vacancy-ordered double perovskite Rb2PtCl6 (Fm-3m): calculated and measured properties

Formation energy. Calculations give -1.45 eV/atom with WC, -1.363 eV/atom with MACE-MPA-0 (machine-learned potential), -1.307 eV/atom with DFT-PBEsol, -1.396 eV/atom with HSEsol, -1.459 eV/atom with RPBE, -1.432 eV/atom with PET-OMat-S (machine-learned potential), -1.361 eV/atom with hybrid DFT (HSE06), -1.289 eV/atom with DFT-PBE and -1.477 eV/atom with DFT (r2SCAN). Experiment gives -1245.6 kJ/mol, or -1.4344 eV/atom (formation enthalpy, 298 K).